## V2AlC(0001) on top of ε-GaSe(0001)
r²SCAN+rVV10 results
shortest distance across: 2.44 Å
interface dipole: 0.600 eV

## P-3m1 La2O2S(0001) on R-3m RbHoSe2(0001), fit 2
r²SCAN+rVV10 with HSE06 band edges results
remark: 4f levels left out
valence offset (film less substrate): -2.76 eV
conduction offset (film less substrate): -1.24 eV